Simulation summary

- BaSnO3 in the ilmenite (FeTiO3-type) structure, stress-free, space group R-3: r2SCAN+rVV10 (remark: not checked against measurements; the ilmenite-type cell's phonons weren't tested) avg. bond distance for Ba 2.659 Å, Ba effective coordination number 5.5, avg. bond distance for Sn 2.094 Å, Sn effective coordination number 6